First-principles data

TlSnBr3 (space group R3c), substitutional cadmium impurity at the thallium site, site fraction 1/6
functional: PBEsol
a-axis length: 7.658 Å
c: 20.93 Å
average distance from the impurity site to the 6 nearest atoms: 2.856 Å
volume change per atom: -1.746 %